DFT results

diamond cubic elemental silicon, Pt at a substitutional site next to C at a substitutional site, charge -1, spin 1/2, about Cs symmetry, nucleus: Pt with 1 C at 2.19 Å and 3 Si at 2.34 to 2.40 Å, part of the defect and with the most spin by r²SCAN on HSE06 geometries → net spin on the atom (in its Voronoi cell) 0.221 electrons